Computed values

Compound; Space group; measured; Theory; Result
Mn2Pd9Br; P-4m2, #115; -; DFT-r2SCAN; calculated band gap 0.00 eV
BaF2; P-62m, #189; BaF2 (Fm-3m): density = 4.88 g/cm³ (single crystal), cohesive energy = 5.31 eV per atom (heats of formation); DFT-r2SCAN; "mass per unit volume 5.47 g/cm3; energy above the lowest-energy combination of other phases 24 meV atom⁻¹; E_coh per atom 5.42 eV atom⁻¹"